{"formula": "barium zinc arsenide (Ba3Zn2As4)", "sg": "C2/m", "xc": "HSE06", "formation energy [eV/atom]": -1.01}
{"formula": "yttrium tungsten nitride (YWN3)", "sg": "Pm", "xc": "PET-MAD-S 1.6 (machine-learned potential)", "formation energy [eV/atom]": -1.17}
{"formula": "MgCd2S2Se", "sg": "P1", "xc": "PBEsol", "remark": "doubtful: it relaxed to a cell whose proportions differ from the given one's by over 8%", "formation energy [eV/atom]": -0.81}
{"formula": "chromium manganese silicide (CrMn2Si)", "sg": "Fm-3m", "xc": "mBEEF", "formation energy [eV/atom]": -0.10}
{"formula": "molybdenum palladium silicide (Mo2PdSi3)", "sg": "Amm2", "xc": "MS1", "formation energy [eV/atom]": -0.03}
{"formula": "IrRhZnAl", "sg": "F-43m", "xc": "HSE06", "formation energy [eV/atom]": -0.90}
{"formula": "lanthanum platinum boride (LaPt3B)", "sg": "Pm-3m", "xc": "PET-OMAD-S (machine-learned potential)", "formation energy [eV/atom]": -0.61}
{"formula": "Ta2WMoC2", "sg": "Pm", "xc": "HSE06", "remark": "doubtful: it includes the strain energy of another functional's geometry", "formation energy [eV/atom]": -0.43}
{"formula": "In2GaAlSb3As", "sg": "P1", "xc": "PBEsol", "formation energy [eV/atom]": -0.13}
{"formula": "Sr2Cu2CdO2Se2", "sg": "I4/mmm", "xc": "r²SCAN+rVV10", "formation energy [eV/atom]": -1.51}
{"formula": "SrAgAsO4", "sg": "Cmcm", "xc": "LDA", "remark": "doubtful: it includes the strain energy of another functional's geometry", "formation energy [eV/atom]": -1.88}
{"formula": "Rb2SeF6", "sg": "Fm-3m", "xc": "r²SCAN+D3(BJ)", "remark": "doubtful: it includes the strain energy of another functional's geometry", "formation energy [eV/atom]": -2.39}